Calculated properties

Within r2SCAN meta-GGA, a Ga atom (neighbours O at 1.80, 1.83, 1.87 and 1.87 Å; nearest metal Zn at 2.84 Å) in low-density amorphous structure of InGaZnO4 at 5.24 grams per cubic centimetre (defect-free, melt-quenched sample 3) (remark: not checked against measurements; a learned potential made the glass) is found to have a Ga 1s binding energy shift in the initial-state approximation, relative to the Ga mean in the pristine film of -0.14 eV.